Simulation summary

Formula, Symmetry, Method, Result
Ca₃MgS₄, "P4/mmm, No. 123", DFT (r2SCAN), optical dielectric constant 4.73; index of refraction 2.17; birefringence 0.003; optical reflectivity at photon energies below Eg 0.137; electronic polarizability αe 23.1 Å³ per formula unit; highest infrared-active longitudinal optical mode frequency 389 cm⁻¹
FeIn(BO₃)₂, "R3̄, No. 148", r2SCAN+U and HSE06, optical dielectric constant 3.78; ionic permittivity 7.11; index of refraction 1.94; birefringence 0.109; optical reflectivity at photon energies below Eg 0.103; electronic polarizability αe 11.2 Å³ per formula unit
Bi3InO6, R-3, DFT (r2SCAN), optical dielectric constant 5.31; ionic permittivity 18.7; index of refraction 2.30; birefringence 0.110; optical reflectivity at photon energies below Eg 0.156; electronic polarizability αe 23.3 Å³ per formula unit
Pd(SO₄)₂, "C2/m, No. 12", hybrid DFT (HSE06), optical dielectric constant 3.77; index of refraction 1.94; birefringence 0.790; optical reflectivity at photon energies below Eg 0.102; electronic polarizability αe 16.1 Å³ per formula unit